Calculations on interstitial Ar in magnesium aluminium oxide spinel with DD-RSH-CAM (remark: the guest may have taken a host atom's site; this charge state isn't settled) yield a nearest-neighbour distance d<sub>NN</sub> of Ar (neighbour: O), charge +4 of 2.34 Å and a nearest-neighbour distance d<sub>NN</sub> of Ar (neighbour: Mg), charge +3 of 2.48 Å.